The ligand transfer F* + CH3COCl → Cl* + CH3COF, which hands Cl to a top Li atom (originally bonded to 5 F) on LiF(100) (1.18 nm² cell) was studied in r²SCAN+rVV10 (remark: the saddle may be that of another motion), where its r(Cl-Li) at the TS, bond formed equals 2.28 Å, its r(C-F) at the TS, bond formed equals 1.43 Å, its C-Cl separation at the saddle point (bond broken in the reaction) equals 2.56 Å, its F-Li separation at the saddle point (bond broken in the reaction) equals 3.48 Å and its lower bound on the imaginary frequency of the transition state equals 46 1/cm.